compound; case; theory; remark; In 3d BE shift vs. mean In BE of the defect-free film [eV]
amorphous InGaZnO4 generated with a cooling rate of 270 K/ps; "In atom (neighbours O at 2.10, 2.13, 2.19, 2.26 and 2.55 Å; H at 1.78 Å; nearest metal Ga at 3.01 Å; 1.78 Å from the defect) at an O vacancy holding two H (charge 0; as two H on metals; the missing O was bonded to 2 In and 1 Ga; nearest metals Ga at 1.8 Å, In at 2.3 Å, Zn at 2.8 Å, In at 2.9 Å and Zn at 3.5 Å)"; LAK ΔSCF on r²SCAN geometries; "not checked against measurements; a learned potential made the glass; includes a lasting rearrangement of the glass"; 0.05